GaIn5As6 (Amm2) was studied in PBEsol, where its average DOS within approximately ±0.4 eV of the Fermi level equals 0.327 states/eV per atom. Within r2SCAN, neutral Cu_Co in Sn2CuCo (P-3m1) (simulation box of 36 atoms) is found to have an average DOS within approximately ±0.4 eV of the Fermi level of 0.551 states/eV per atom. Within PBE+D3(BJ), Sb substituting for S in PtSTe (P3m1) (25% Sb) is found to have an average DOS within approximately ±0.4 eV of the Fermi level of 0.298 states/eV per atom. Within PBE, Hf_Ti in TaTiTe4 (P-3m1) (sublattice concentration 1/4) is found to have an average DOS within approximately ±0.4 eV of the Fermi level of 0.517 states/eV per atom. Neutral V_Zr in zirconium(IV) telluride (P-3m1) (+1% biaxial strain in the (0001) plane, 27-atom supercell) was studied in PBE+D3(BJ), where its average DOS within approximately ±0.4 eV of the Fermi level equals 0.355 states/eV per atom. Within r2SCAN+D3(BJ)-ATM, neutral B_i in Cu2H (C2/m) (simulation box of 36 atoms) is found to have an average DOS within approximately ±0.4 eV of the Fermi level of 0.163 states/eV per atom. Within PBE, Sc_Ti (next to 6 Se) in ordered TiS0.5Se1.5 (P3m1) (sublattice concentration 1/8) is found to have an average DOS within approximately ±0.4 eV of the Fermi level of 0.498 states/eV per atom. B_C (site 2 of 2) in Pb3C2Ge (P3m1) (with 25% boron) was studied in r2SCAN, where its average DOS within approximately ±0.4 eV of the Fermi level equals 0.224 states/eV per atom.